Simulation summary

According to rev-vdW-DF2, atomic N coadsorbed with 4.0 preadsorbed C atoms per nm² on Rh(111) (1.01 nm² cell) has a shortest bond from adsorbate N to surface Rh of 1.91 Å.